{"compound": "single Ge adatom on the Pt(111) surface", "method": "r2SCAN+rVV10", "remark": "not checked against measurements; the program warned about an electronic state", "ΔE_ads from the free atom (negative = exothermic) [eV]": -5.786}
{"compound": "single Os adatom on the Rh(110) surface", "method": "r2SCAN+rVV10", "remark": "this method missed its lab check on metal adatoms; functionals disagree on its spin; the slab's magnetism may be an artefact", "ΔE_ads from the free atom (negative = exothermic) [eV]": -6.548}
{"compound": "single V atom adsorbed on Ir(100)", "method": "DFT (PBEsol)", "remark": "the same calculation in r2SCAN+rVV10 missed its lab check on metal adatoms", "ΔE_ads from the free atom (negative = exothermic) [eV]": -6.924}
{"compound": "lone indium adatom on monolayer WSe2", "method": "HSE06+D3(BJ)//r2SCAN+rVV10", "remark": "the same calculation in r2SCAN+rVV10 missed its lab check on metal adatoms", "ΔE_ads from the free atom (negative = exothermic) [eV]": -1.101}
{"compound": "single Pt adatom on the Cu(110) surface", "method": "DFT (PBEsol)", "remark": "the same calculation in r2SCAN+rVV10 missed its lab check on metal adatoms", "ΔE_ads from the free atom (negative = exothermic) [eV]": -6.038}
{"compound": "a single W adatom on Ta(110) with Ru in a quarter of its top layer", "method": "RPBE", "remark": "the same calculation in r2SCAN+rVV10 missed its lab check on metal adatoms; the added element's arrangement is assumed", "ΔE_ads from the free atom (negative = exothermic) [eV]": -6.043}
{"compound": "a single Zr adatom on W(110)", "method": "DFT (PBEsol)", "remark": "the same calculation in r2SCAN+rVV10 missed its lab check on metal adatoms", "ΔE_ads from the free atom (negative = exothermic) [eV]": -7.018}
{"compound": "single Mg atom adsorbed on the pristine β-Mo2N(001) surface", "method": "rev-vdW-DF2", "remark": "the same calculation in r2SCAN+rVV10 missed its lab check on metal adatoms", "ΔE_ads from the free atom (negative = exothermic) [eV]": -1.601}